formula; symmetry; system; functional; ¹³C Fermi contact term a [MHz]; anisotropic ¹³C HFC A_aniso (A∥ = A_iso + 2A_aniso) [MHz]; ∫(ρ↑ − ρ↓) dV over the atom's Voronoi cell [electrons]
4H-SiC; P63mc; Sc on Si's site next to Sc on Si's site, 4H polytype, charge -1, spin 1/2, on the quasi-cubic site of Si and the quasi-cubic site of Si, about C1 symmetry, nucleus: C with 4 Si at 1.87 to 1.90 Å, 2.85 Å from the atom with the most spin; PBEsol on HSE06 geometries; 5.09; 6.91; 0.061
cubic carbon; Fd-3m; (N_C + Sn_C) complex, charge 0, spin 1/2, about Cs symmetry, nucleus: C with 4 C at 1.53 to 1.55 Å, 2.35 Å from the atom with the most spin; DD-PBE0 on HSE06 geometries; 14.3; 1.46; 0.013